| crystal | system | theory | remark | energy of the molecular precursor state relative to the gas-phase molecule plus the empty glass [eV] |
|---|---|---|---|---|
| BPSG (Si28B6P4O75 model, Si:B:P = 14:3:2) | reaction P-O + H2S → P-SH + H-O of one molecule with one P-O bond, for cleavage of one typical 1.56 Å bond between the P under attack (bound to 4 O) and the departing O (bound to 1 P and 1 Si, bond angle 134°) | rev-vdW-DF2 on r²SCAN+rVV10 geometries | not checked against measurements; the glass is a bond-switching model | 0.57 |